First-principles data

Q: What does B2GP-PLYP-D3(BJ)//ωB97X-D3(BJ) give for the gas-phase dissociative ionization e⁻ + ZrCpH → ZrCp + H⁺ + 2 e⁻ (remark: not checked against measurements; a ground state's spin is unsure)?
A: The thermochemical threshold energy at 0 K is 16.82 eV.

Task: estimate the transition-state theory on ωB97M-V//r2SCAN+rVV10 result for the reaction Ru(tmm)(CO)3 → Ru(tmm)(CO)2* + CO (Ru(tmm)(CO)3 = tricarbonyl(trimethylenemethane)ruthenium) at a full inhibitor layer of pyridine (bound by pyridine + H* → C5H6N*; 1.4 per nm²) on a-TiO₂ with a surface OH coverage of 4.1 per nm² (surface cell area 1.46 nm², p = 10 Pa) (remark: not checked against measurements; one patch of a glass that a learned potential made; the reference layer relaxed to a lower form; the separated products may be too high; with estimated vibrations).
Answer: Arrhenius activation energy of desorption of the gaseous product (250 °C) 0.19 eV and log10 of the rate constant of desorption of the gaseous product in s⁻¹ (250 °C) 12.5

Q: What does LAK + Boltzmann transport with a constant relaxation time give for SrAu3In3 in Pmmn (r2SCAN structure, axes a < b < c) (remark: the same calculation in r2SCAN missed its lab check on Hall coefficients for a constant mean free path; a component's sign depends on the scattering that is assumed)?
A: The ordinary weak-field Hall coefficient at 295 K (negative if electron-like) (field along a) is 4.57 ×10⁻¹⁰ m³/C, the ordinary weak-field Hall coefficient at 295 K (negative if electron-like) (field along b) is 1.08 ×10⁻¹⁰ m³/C, the ordinary weak-field Hall coefficient at 295 K (negative if electron-like) (field along c) is 0.251 ×10⁻¹⁰ m³/C and the ordinary weak-field Hall coefficient at 295 K (negative if electron-like) (averaged over directions) is 1.97 ×10⁻¹⁰ m³/C.

Task: estimate the r2SCAN on r2SCAN+rVV10 geometries result for an Al atom (in C2H6Al; bonded to 2 C, and to 2 O of the surface) of reacted AlMe3 (split into C2H6Al (on Hf and O) and CH3 (on Hf)) on bare (001) surface of monoclinic HfO₂ (adsorbed at a surface density of 0.95 × 10¹⁴ per cm²) (remark: the surface is metastable, as it has a lower form; other products may be lower).
Answer: Bader charge of Al (ground state) 2.38 e, Bader charge of Al (with the core hole, counting its charge) 2.59 e and adsorbate's gain of Bader electrons with the core hole (which overstates the charge transfer) 0.32

Q: What does r2SCAN on r2SCAN+rVV10 geometries give for a surface O atom (bonded to 3 Ru, and to Al of the adsorbate; 0.1 Å above the adsorbate-free surface's top heavy atom) beside intact adsorbed AlH3(NMe3) on Ru(0001)-(2×2) with 0.25 ML of O in hcp sites (adsorbed at a surface density of 0.99 × 10¹⁴ per cm²) (remark: at best metastable, as a reacted form is lower)?
A: The Bader charge of O (ground state) is -1.11 e and the Bader charge of O (with the core hole, counting its charge) is -0.79 e.

Task: estimate the r2SCAN meta-GGA result for an O atom (bonded to 1 In, 1 Ga and 2 Zn; 2.68 Å from the defect) at an O vacancy (charge +2; the missing O was bonded to 1 In, 2 Ga and 1 Zn; nearest metals Ga at 1.9 Å, Ga at 2.0 Å, Zn at 2.1 Å, In at 2.5 Å and Zn at 3.7 Å) in a-InGaZnO₄ (low density, 5.24 g/cc) (remark: such values missed their lab check; a learned potential made the glass; includes a lasting rearrangement of the glass).
Answer: quadrupole coupling C_Q of ¹⁷O -2.37 MHz and field-gradient asymmetry η 0.89

Q: What does harmonic transition-state theory on rev-vdW-DF2 give for the transfer of one hydrogen atom from CH₄* to the surface, leaving CH₃*, on Al/Ni-terminated NiAl(110) at an initial coverage of 12.8 Al* per nm² (surface cell area 0.94 nm²) (remark: this method missed its lab check on clean surfaces' barriers; the surface itself rearranges)?
A: The log10 of the backward rate constant in s⁻¹ (300 °C, per site at unit coverages) is 0.9.

Q: What does PBEsol ΔSCF on r2SCAN+rVV10 geometries give for a surface Al atom (bonded to 6 Ru and 3 Al, and to F of the adsorbate; level with the adsorbate-free surface's top heavy atom) beside reacted ClF3 (split into Cl (on Al and Ru), F (on Al and Ru) and 2 × F (on Al)) on bare RuAl(110) (coverage 1.00 per nm²) (remark: its lab check passed, but had no case like this; other products may be lower)?
A: The core-level Al 2p3/2 binding-energy shift (relative to the substrate's own line) is 0.64 eV.